When C substituting for O, with extra H, close to the interface of amorphous Al₂O₃ with bixbyite-type In₂O₃(001) (in bixbyite In₂O₃, 2.5 Å from interface 1) is calculated with DFT-r2SCAN (remark: one site in one model; includes a wider rearrangement of the stack; the passivant doesn't stay bonded at the defect; an unsure charge correction; its depth differs with its charge; not checked against measurements), the binding energy (positive if bound) relative to interstitial H 7.3 Å into the bixbyite In2O3 (Fermi level at the CBM of bixbyite In2O3) is 0.07 eV.